First-principles data

crystal; case; functional; remark; (+2/+1) charge transition level above the a-Si3N4 VBM [eV]
Si dangling bond (backed by three N) with added Cl near the interface of SiO2 on Si3N4; z = 6.8 Å into amorphous Si3N4, with z = 0 at interface 1; HISS; "one site in one model; a metastable level in HSE06; a lower structure may be missing; the passivant doesn't stay bonded at the defect; the defect moves or rebonds away from this site; the same calculation in HSE06 missed its lab check"; 1.42